DFT results

[HSE06] K5CoPoO2 (space group P4/mmm, #123), Bi_Po defect, 1 of 4 replaced: theoretical widest gap in the density of states around E_F = 1.423 eV, net spin magnetization integrated over the cell = 9 μB, largest local spin magnetic moment μ_spin = 1.918 μB